{"compound": "Fe7Au2Al", "space_group": "Pmma", "method": "DFT (r2SCAN)", "density [g/cm³]": 10.22, "energy above competing phases [meV/atom]": 49, "cohesive energy [eV/atom]": 4.36, "states at Fermi level [per eV per atom]": 0.71}
{"compound": "double perovskite InO6Sr2Ta", "system": "ion: Bi3+, site: In", "method": "r2SCAN with spin-orbit coupling, ΔSCF scaled to measurement", "energy of Bi³⁺'s A band in absorption [eV]": 3.57}
{"compound": "(3 1 1)-oriented cubic AlMo2Re surface", "space_group": "Fm-3m, no. 225", "method": "DFT (r2SCAN)", "surface energy [J/m²]": 2.58}
{"compound": "Ir2SiTe3", "space_group": "P21", "method": "r2SCAN+rVV10", "volume [Å³ per atom]": 20.7}
{"compound": "monoclinic Bi12In19O48Re", "space_group": "C2, no. 5", "method": "r2SCANh", "remark": "the magnetic order is undecided", "net magnetic moment [μB per atom]": 0.03}
{"compound": "(1 1 2)-oriented tetragonal Ir3NiRh2Ta2 surface", "space_group": "P-4m2, no. 115", "system": "spin polarization neglected", "method": "DFT (r2SCAN)", "work function [eV]": 5.19}
{"compound": "Ti3GeN", "space_group": "Cmcm", "method": "DFT (r2SCAN)", "formation energy [eV per atom]": -1.27}
{"compound": "trigonal Fe5Si", "space_group": "P-3m1, no. 164", "method": "DFT (r2SCAN)", "largest atomic moment [μB]": 2.73, "magnetisation [T]": 2.11, "size of the spin polarisation at Fermi level [%]": 48, "lead of parallel spins over the best other order [meV per magnetic atom]": 52}